Computed values

Compound & Symmetry & System & Method & Computed bandgap [eV] & experiment \\
\hline
PbSnCl4 & - & two-dimensional crystal, with the lattice vectors of PbSnBr4 & HSE06@PBE & 3.31 & - \\
germanium monosulfide & - & two-dimensional crystal & HSE06@PBE & 1.97 & - \\
baddeleyite-type hafnium dioxide & - & biaxially strained by +1% in the (001) plane & HSE06@PBE & 5.78 & unstrained HfO2 (monoclinic, P21/c): band gap 5.8 eV \\
RuNiCu3 & I4mm & -2.4% biaxial strain in the (110) plane & r²SCAN & 0.00 & - \\
TiAl2 & No. 65 & with the lattice vectors of MoAl2 & GGA-PBE & 0.00 & - \\
GST124 & - & two-dimensional crystal & HSE03 & 0.50 & - \\
Zn2SSe & No. 156 & - & HSE06@PBE & 2.40 & - \\
ScGaO3 & No. 161 & with the lattice vectors of InGaO3 & GGA-PBE & 3.12 & - \\
Cd3Zn2S3Se2 & Cm & +2.25% uniaxial strain along [001] & optB88-vdW & 0.84 & - \\
Au4OS & No. 215 & - & rSCAN & 1.45 & - \\
Ni2InSb & Pmma & +2% uniaxial strain along [001], other dimensions held & GGA-PBE & 0.00 & - \\
NaAgClBr & No. 160 & biaxially strained by +2% in the (0001) plane & PBE+D3 & 2.44 & - \\